Rb2SrTlSb2 in Pmc21 was studied in r2SCAN+rVV10, where its plasma frequency equals 2.27 eV, its Fermi-surface rms average of vF equals 6.93 ×10⁵ m/s, its electrical resistivity times electron MFP equals 73.4 ×10⁻¹⁶ Ω m², its lowest free-carrier plasma energy equals 0.26 eV, its highest plasma frequency ωp in any direction equals 3.89 eV and its ρ0λ along the best axis equals 25.8 ×10⁻¹⁶ Ω m².